compound	symmetry	theory	plasma frequency [eV]	rms Fermi velocity [×10⁵ m/s]	resistivity times mean free path [×10⁻¹⁶ Ω m²]	lowest plasma frequency [eV]	highest plasma frequency [eV]	resistivity times mean free path along best axis [×10⁻¹⁶ Ω m²]
CaAu2In4	Cmmm	r2SCAN	5.88	10.4	15.6	4.05	6.90	12.0